{"compound": "yttrium nickel iodide (Y6NiI10)", "space_group": "P-1", "system": "uniaxially strained by +1.5% along [001]", "method": "r²SCAN", "calculated band gap [eV]": 0.5}
{"compound": "Mg2Zn2S3Se", "space_group": "P1", "system": "P1 order with 67% unlike pairs", "method": "PET-OMat-S (machine-learned potential)", "energy relative to the Cm order with 58% unlike pairs [meV/atom]": 11.58}